With PBEsol, we obtain for rhombohedral ordered Ba0.5Ca0.5F in R-3m (remark: without LO-TO splitting) a highest zone-center phonon of 313 cm⁻¹. With HSE06, we obtain for rhombohedral ordered Cs0.5K0.5Br in R-3m a calculated band gap of 5.40 eV. Calculations on rhombohedral ordered Ca2NBr0.5I0.5 in R-3m with LDA yield a formation energy of -1.67 eV per atom. Calculations on orthorhombic CuZnPt2Ba4Sb4 in Imm2 with r²SCAN yield a density of 7.153 g/cm³, a mean distance to the nearest neighbour of 2.931 Å, a lattice constant a of 4.619 Å, a lattice constant b of 19.57 Å, a lattice constant c of 7.991 Å and a mean distance from Cu to its 3 nearest neighbours of 2.632 Å. With r²SCAN, we obtain for monoclinic BiScKCsSe4 in P2/m a hole mass (harmonic mean over directions) of 0.774 m_e. Calculations on hexagonal CdMg2BN3 in P6_3/mmc (at the lattice parameters of Mg2ZnBN3) with HSE06 yield a calculated band gap of 0.48 eV. With HSE06+D3, we obtain for CS14 in R-3m (at 6 GPa) a lowest optical phonon at the zone centre (negative if imaginary) of 35.46 cm⁻¹. Calculations on orthorhombic ZnNa2KH5 in Immm (under biaxial strain of -1.5% in the (001) plane) with r²SCAN+D3(BJ)-ATM (remark: without LO-TO splitting) yield a highest zone-center phonon of 1392 cm⁻¹. With PBEsol, we obtain for tetragonal ordered Cs0.5K0.5NaS in P4mm a volume of 27.6 Å³ per atom. With PBEsol, we obtain for cubic MgS2 in Pa-3 (under biaxial strain of -1% in the (001) plane) a lowest optical phonon at the zone centre (negative if imaginary) of 112.2 cm⁻¹, a mean lattice thermal conductivity at 300 K of 10.24 W/(m K) and a mean lattice thermal conductivity at 300 K with a single isotope of each element of 10.44 W/(m K). With HSE06, we obtain for trigonal Zn2Au2MgBa in P-3m1 a calculated band gap of 0.00 eV. With r²SCAN+SOC, we obtain for rhombohedral ordered NbGa0.5Al1.5 in R-3m a density of states within about 0.2 eV of the Fermi level of 0.541 states/eV per atom. With r²SCAN+D4, we obtain for tetragonal GaAlTe5 in I-4 a formation energy of -0.34 eV per atom. With GFN1-xTB (tight binding), we obtain for orthorhombic ordered Si0.5Ge0.5 in Amm2 (+4.5% [100]/[001] shear strain) a lowest optical phonon at the zone centre (negative if imaginary) of 60.40 cm⁻¹. With r²SCAN, we obtain for trigonal AlInScN3 in P3m1 a lowest optical phonon at the zone centre (negative if imaginary) of 136.2 cm⁻¹, a mean lattice thermal conductivity at 300 K of 9.061 W/(m K), a lattice thermal conductivity across the c axis at 300 K of 9.424 W/(m K), a lattice thermal conductivity along the c axis at 300 K of 8.333 W/(m K) and a mean lattice thermal conductivity at 300 K with a single isotope of each element of 9.066 W/(m K). With r²SCAN, we obtain for Sc2N in P63mc (+2.4% biaxial strain in the (11-20) plane) a lattice constant a of 3.276 Å, a lattice constant c of 10.95 Å, a density of 3.448 g/cm³, a mean distance to the nearest neighbour of 2.219 Å, a shortest distance from N to its first shell of neighbours of 2.207 Å and a longest distance from N to its first shell of neighbours of 2.293 Å. Calculations on monoclinic InSe in C2/m (uniaxial strain ε = -3% along [001]) with rVV10 (remark: doubtful: it relaxed to a cell whose proportions differ from the given one's by over 8%) yield a volume of 27.5 Å³ per atom. With BLYP+SOC, we obtain for tetragonal Ru2MoNb3 in P4/mmm (remark: doubtful) a density of states within about 0.2 eV of the Fermi level of 0.848 states/eV per atom. Calculations on orthorhombic ordered Sc0.25Ga0.25Al0.5N in Cmmm (uniaxial strain ε = +1.2% along [100]) with HSE06 yield a calculated band gap of 3.44 eV. With HSE06, we obtain for tetragonal CuW2Ta2 in I4/mmm a lowest optical phonon at the zone centre (negative if imaginary) of 99.98 cm⁻¹. Calculations on tetragonal YC2 (under biaxial strain of +2% in the (001) plane) with SOGGA (remark: without LO-TO splitting) yield a highest zone-center phonon of 1644 cm⁻¹. Calculations on BaSrCa2P2O in I4mm (-1% uniaxial strain along [001]) with HSE06 yield a calculated smallest direct gap of 1.469 eV, an energy relative to the unstrained cell of 0.672 meV/atom and a uniaxial stress, positive in tension of -0.891 GPa. With r²SCAN, we obtain for trigonal SiC3 in P31m a shear modulus (Hill average) of 279.3 GPa, a Young's modulus (Hill average) of 637.0 GPa, a highest zone-centre vibration of the computed cell of 1086 cm⁻¹, an energy of mixing from Si and C in the P63/mmc structure of 255.4 meV/atom, a Poisson's ratio (Hill average) of 0.140 and a Vickers hardness (empirical estimate) of 42.17 GPa. With PET-OMat-S (machine-learned potential), we obtain for rhombohedral ScZnSe2 in R-3m (at the lattice parameters of MgScSe2) a lowest optical phonon at the zone centre (negative if imaginary) of 81.25 cm⁻¹.